First-principles data

Zr2TiSi2 (space group P4/mbm) | PET-OMAD-S (machine-learned potential) (remark: without LO-TO splitting) | highest Γ-point phonon frequency: 414 cm⁻¹
CaNbO3 (space group #161) | DFT-PBEsol (remark: without LO-TO splitting) | highest Γ-point phonon frequency: 712 cm⁻¹
YZr2Zn9 (space group #166) | MACE-MPA-0 (machine-learned potential) (remark: without LO-TO splitting) | highest Γ-point phonon frequency: 214 cm⁻¹
SrCa2Au (space group #62) | PET-MAD-S 1.6 (machine-learned potential) (remark: without LO-TO splitting) | highest Γ-point phonon frequency: 180 cm⁻¹
PdAgZn2 (space group #123) | PET-MAD-S 1.6 (machine-learned potential) (remark: without LO-TO splitting) | highest Γ-point phonon frequency: 185 cm⁻¹
TaV2Fe3 (space group P4/mmm) | DFT-PBEsol (remark: without LO-TO splitting) | highest Γ-point phonon frequency: 332 cm⁻¹
ordered Ga0.25Al0.75As0.75Sb0.25 (space group #156) | MACE-MPA-0 (machine-learned potential) (remark: without LO-TO splitting) | highest Γ-point phonon frequency: 351 cm⁻¹
ordered LaNiGe0.5Si0.5 (space group #187) | MACE-MPA-0 (machine-learned potential) (remark: without LO-TO splitting) | highest Γ-point phonon frequency: 256 cm⁻¹
ordered Hf0.25Zr0.25Ti0.5Se2 (space group #12) | rVV10 (remark: without LO-TO splitting) | highest Γ-point phonon frequency: 261 cm⁻¹
Sc3Pd2Ni (space group P-3m1) | DFT-PBEsol (remark: without LO-TO splitting) | highest Γ-point phonon frequency: 253 cm⁻¹
ScHf2Zr4 (space group #166) | DFT-PBEsol (remark: without LO-TO splitting) | highest Γ-point phonon frequency: 154 cm⁻¹
Ba2SrAg (space group R3m) | DFT-PBEsol (remark: without LO-TO splitting) | highest Γ-point phonon frequency: 105 cm⁻¹
Au2Ag3 (space group Fdd2) | DFT-PBEsol (remark: without LO-TO splitting) | highest Γ-point phonon frequency: 171 cm⁻¹
Mg4IrPdIn2 (space group P-6m2) | MACE-MPA-0 (machine-learned potential) (remark: without LO-TO splitting) | highest Γ-point phonon frequency: 287 cm⁻¹
La3Co2Si2N3 (space group I4/mmm) | PET-OMat-S (machine-learned potential) (remark: without LO-TO splitting) | highest Γ-point phonon frequency: 721 cm⁻¹
ScTlGeBr6 (space group #149) | SevenNet-l3i5 (machine-learned potential) (remark: without LO-TO splitting) | highest Γ-point phonon frequency: 212 cm⁻¹
W2Al5 (space group P4/mbm) | DFT-PBEsol (remark: without LO-TO splitting) | highest Γ-point phonon frequency: 402 cm⁻¹
SrMgGe3 (space group #63) | PET-MAD-S 1.6 (machine-learned potential) (remark: without LO-TO splitting) | highest Γ-point phonon frequency: 271 cm⁻¹
TiNbNi (space group #46) | PET-OMat-S (machine-learned potential) (remark: without LO-TO splitting) | highest Γ-point phonon frequency: 323 cm⁻¹
La2ScTiO6 (space group #14) | MACE-MPA-0 (machine-learned potential) (remark: without LO-TO splitting) | highest Γ-point phonon frequency: 563 cm⁻¹
Cs2N3Br (space group P4/mbm) | DFT-PBEsol (remark: without LO-TO splitting) | highest Γ-point phonon frequency: 2090 cm⁻¹
Au2Sn2Sb (space group Cmc21) | PET-OMAD-S (machine-learned potential) (remark: without LO-TO splitting) | highest Γ-point phonon frequency: 163 cm⁻¹
Ru2NiAl2 (space group #107) | DFT-PBEsol (remark: without LO-TO splitting) | highest Γ-point phonon frequency: 332 cm⁻¹
Ag4TeSe5 (space group I4/m) | DFT-PBEsol (remark: without LO-TO splitting) | highest Γ-point phonon frequency: 176 cm⁻¹
Ni8N (space group #225) | DFT-PBEsol (remark: without LO-TO splitting) | highest Γ-point phonon frequency: 619 cm⁻¹
HfVO4 (space group #12) | MACE-MPA-0 (machine-learned potential) (remark: without LO-TO splitting) | highest Γ-point phonon frequency: 825 cm⁻¹
Ta2RuPt (space group I4/mmm) | MACE-MPA-0 (machine-learned potential) (remark: without LO-TO splitting) | highest Γ-point phonon frequency: 190 cm⁻¹
IrCo8 (space group #139) | MACE-MPA-0 (machine-learned potential) (remark: without LO-TO splitting) | highest Γ-point phonon frequency: 235 cm⁻¹
TaNbPd (space group P4/nmm) | DFT-PBEsol (remark: without LO-TO splitting) | highest Γ-point phonon frequency: 252 cm⁻¹
Y6CSe5 (space group C2/m) | PET-OMat-S (machine-learned potential) (remark: without LO-TO splitting) | highest Γ-point phonon frequency: 378 cm⁻¹
BaZnBiSb (space group #139) | PET-OMAD-S (machine-learned potential) (remark: without LO-TO splitting) | highest Γ-point phonon frequency: 165 cm⁻¹
AgCuIn2S4 (space group #121) | DFT-PBEsol (remark: without LO-TO splitting) | highest Γ-point phonon frequency: 322 cm⁻¹